Computed values

fluorine-on-oxygen substitutional defect in amorphous indium-gallium-zinc oxide (In:Ga:Zn molar ratio of 1:1:2), nearest neighbors of the original O atom: Ga (1.92 Å), Zn (1.94 Å), Zn (2.03 Å), In (2.20 Å) | HSE06 (remark: a learned potential made the glass; not checked against measurements; one site in one model) | Fermi level, counted upwards from the conduction band minimum, at which the ion takes two electrons and parts into a neutral O vacancy and a distant ion (charge +1) 0.48 eV
substitutional fluorine impurity (F_O) in an amorphous oxide of Ga and Zn in the atomic ratio 2:1, on a host O site, original nearest neighbours Ga (1.81 Å), Ga (1.88 Å) and Zn (1.99 Å) | r2SCAN (remark: a learned potential made the glass; not checked against measurements; one site in one model; includes a lasting rearrangement of the glass) | Fermi level, counted upwards from the conduction band minimum, at which the ion takes two electrons and parts into a neutral O vacancy and a distant ion (charge +1) 0.22 eV
substitutional fluorine impurity (F_O) in an amorphous oxide of Ga and Zn in the atomic ratio 1:1, 4-fold O site, pre-defect distances 1.85/1.89 Å to Ga and 2.12/2.25 Å to Zn | HSE06 (remark: a learned potential made the glass; not checked against measurements; one site in one model) | Fermi level, counted upwards from the conduction band minimum, at which the ion takes two electrons and parts into a neutral O vacancy and a distant ion (charge +1) 0.23 eV
F on O's site in amorphous InGaZnO4 of low density (5.24 g/cm³), at an O site originally bonded to Ga at 1.81 Å, Ga at 1.86 Å, Zn at 2.00 Å | HSE06 (remark: a learned potential made the glass; not checked against measurements; one site in one model) | Fermi level, counted upwards from the conduction band minimum, at which the ion takes two electrons and parts into a neutral O vacancy and a distant ion (charge +1) 0.41 eV
F on O's site in amorphous In-Ga-Zn oxide (In:Ga:Zn = 10:1:1), at an O site originally bonded to In at 2.01 Å, In at 2.12 Å, In at 2.14 Å | r2SCAN (remark: a learned potential made the glass; not checked against measurements; one site in one model) | Fermi level, counted upwards from the conduction band minimum, at which the ion takes two electrons and parts into a neutral O vacancy and a distant ion (charge +1) 0.72 eV
Cl on O's site in amorphous In-Ga-Zn oxide (In:Ga:Zn = 2:1:1), at an O site originally bonded to In at 2.10 Å, In at 2.17 Å, In at 2.19 Å, In at 2.38 Å | DD-PBE0 (remark: a learned potential made the glass; not checked against measurements; one site in one model; may include the glass's own relaxation) | Fermi level, counted upwards from the conduction band minimum, at which the ion takes two electrons and parts into a neutral O vacancy and a distant ion (charge +1) 0.35 eV
F on O's site in amorphous Ga-Zn oxide (Ga:Zn = 1:2), at an O site originally bonded to Zn at 1.90 Å, Zn at 1.92 Å, Zn at 1.95 Å, Zn at 2.04 Å | HSE06 (remark: a learned potential made the glass; not checked against measurements; one site in one model) | Fermi level, counted upwards from the conduction band minimum, at which the ion takes two electrons and parts into a neutral O vacancy and a distant ion (charge +1) 0.14 eV
Cl on O's site in amorphous In-Ga-Zn oxide (In:Ga:Zn = 5:1:6), at an O site originally bonded to Zn at 1.91 Å, Zn at 1.93 Å, Zn at 1.94 Å, Zn at 1.98 Å | HISS (remark: a learned potential made the glass; not checked against measurements; one site in one model) | Fermi level, counted upwards from the conduction band minimum, at which the ion takes two electrons and parts into a neutral O vacancy and a distant ion (charge +1) 0.17 eV
substitutional fluorine impurity (F_O) in an amorphous oxide of In and Ga in the atomic ratio 1:5, O site originally coordinated by three Ga at 1.91, 2.06 and 2.07 Å and one In at 2.33 Å | r2SCAN (remark: a learned potential made the glass; not checked against measurements; one site in one model) | Fermi level, counted upwards from the conduction band minimum, at which the ion takes two electrons and parts into a neutral O vacancy and a distant ion (charge +1) 0.76 eV
fluorine-on-oxygen substitutional defect in amorphous indium-gallium-zinc oxide (In:Ga:Zn molar ratio of 2:3:1), per-site values, averaged | HSE06 (relaxed in HSE06) (remark: a learned potential made the glass; not checked against measurements; some of the neutral vacancies are shallow in r2SCAN, and may ionise in a larger cell) | Fermi level, counted upwards from the conduction band minimum, at which the ion takes two electrons and parts into a neutral O vacancy and a distant ion (charge +1) 0.40 eV
fluorine-on-oxygen substitutional defect in amorphous indium-gallium-zinc oxide (In:Ga:Zn molar ratio of 3:1:2), fourfold O site in the pristine host, with Ga at 1.95 Å and In at 2.08, 2.19 and 2.27 Å | DD-PBE0 (remark: a learned potential made the glass; not checked against measurements; one site in one model) | Fermi level, counted upwards from the conduction band minimum, at which the ion takes two electrons and parts into a neutral O vacancy and a distant ion (charge +1) -0.33 eV
Cl on O's site in amorphous In-Zn oxide (In:Zn = 5:1), at an O site originally bonded to In at 2.04 Å, In at 2.07 Å, In at 2.11 Å | HSE06 (remark: a learned potential made the glass; not checked against measurements; one site in one model; it settled at another place or with other bonds) | Fermi level, counted upwards from the conduction band minimum, at which the ion takes two electrons and parts into a neutral O vacancy and a distant ion (charge +1) 1.05 eV
substitutional fluorine impurity (F_O) in an amorphous oxide of In and Zn in the atomic ratio 1:3, 4-fold O site, pre-defect distances 1.92/2.15 Å to Zn and 2.17/2.43 Å to In | HSE06 (relaxed in HSE06) (remark: a learned potential made the glass; not checked against measurements; one site in one model) | Fermi level, counted upwards from the conduction band minimum, at which the ion takes two electrons and parts into a neutral O vacancy and a distant ion (charge +1) 0.81 eV
fluorine-on-oxygen substitutional defect in amorphous indium-gallium-zinc oxide (In:Ga:Zn molar ratio of 1:4:1), in place of an O atom that had three Ga nearest neighbors at 1.80, 1.81 and 2.03 Å | DD-PBE0 (remark: a learned potential made the glass; not checked against measurements; one site in one model) | Fermi level, counted upwards from the conduction band minimum, at which the ion takes two electrons and parts into a neutral O vacancy and a distant ion (charge +1) -0.60 eV
substitutional fluorine impurity (F_O) in an amorphous oxide of Ga and Zn in the atomic ratio 5:1, on a host O site, original nearest neighbours Ga (1.81 Å), Ga (1.84 Å) and Zn (2.08 Å) | HISS (remark: a learned potential made the glass; not checked against measurements; one site in one model) | Fermi level, counted upwards from the conduction band minimum, at which the ion takes two electrons and parts into a neutral O vacancy and a distant ion (charge +1) -0.64 eV
substitutional fluorine impurity (F_O) in an amorphous oxide of In and Zn in the atomic ratio 1:1, fourfold O site in the pristine host, with Zn at 1.93 Å and In at 2.11, 2.13 and 2.62 Å | HSE06 (relaxed in HSE06) (remark: a learned potential made the glass; not checked against measurements; one site in one model) | Fermi level, counted upwards from the conduction band minimum, at which the ion takes two electrons and parts into a neutral O vacancy and a distant ion (charge +1) 0.59 eV
substitutional fluorine impurity (F_O) in an amorphous oxide of In and Ga in the atomic ratio 2:1, on a host O site, original nearest neighbours Ga (1.86 Å), Ga (1.94 Å) and In (2.26 Å) | r2SCAN (remark: a learned potential made the glass; not checked against measurements; one site in one model) | Fermi level, counted upwards from the conduction band minimum, at which the ion takes two electrons and parts into a neutral O vacancy and a distant ion (charge +1) 1.28 eV
substitutional chlorine impurity (Cl_O) in an amorphous oxide of In and Zn in the atomic ratio 2:1, O site, first-shell In at 2.10, 2.18, 2.26 and 2.26 Å in the undefected cell | HSE06 (remark: a learned potential made the glass; not checked against measurements; one site in one model) | Fermi level, counted upwards from the conduction band minimum, at which the ion takes two electrons and parts into a neutral O vacancy and a distant ion (charge +1) 0.74 eV
F on O's site in amorphous In-Ga oxide (In:Ga = 3:1), at an O site originally bonded to In at 2.06 Å, In at 2.07 Å, In at 2.10 Å | HISS (remark: a learned potential made the glass; not checked against measurements; one site in one model) | Fermi level, counted upwards from the conduction band minimum, at which the ion takes two electrons and parts into a neutral O vacancy and a distant ion (charge +1) 0.82 eV
fluorine-on-oxygen substitutional defect in amorphous indium-gallium-zinc oxide (In:Ga:Zn molar ratio of 1:2:1), on a host O site, original nearest neighbours Ga (1.82 Å), Ga (1.90 Å) and In (2.20 Å) | HSE06 (remark: a learned potential made the glass; not checked against measurements; one site in one model) | Fermi level, counted upwards from the conduction band minimum, at which the ion takes two electrons and parts into a neutral O vacancy and a distant ion (charge +1) 0.43 eV
fluorine-on-oxygen substitutional defect in amorphous indium-gallium-zinc oxide (In:Ga:Zn molar ratio of 1:3:2), on a host O site, original nearest neighbours Ga (1.84 Å), Ga (1.85 Å) and Zn (1.99 Å) | DD-PBE0 (remark: a learned potential made the glass; not checked against measurements; one site in one model; it settled at another place or with other bonds) | Fermi level, counted upwards from the conduction band minimum, at which the ion takes two electrons and parts into a neutral O vacancy and a distant ion (charge +1) -0.21 eV
F on O's site in amorphous In-Ga-Zn oxide (In:Ga:Zn = 1:3:6), at an O site originally bonded to Ga at 1.82 Å, Ga at 1.90 Å, Zn at 2.02 Å | HSE06 (remark: a learned potential made the glass; not checked against measurements; one site in one model) | Fermi level, counted upwards from the conduction band minimum, at which the ion takes two electrons and parts into a neutral O vacancy and a distant ion (charge +1) -0.05 eV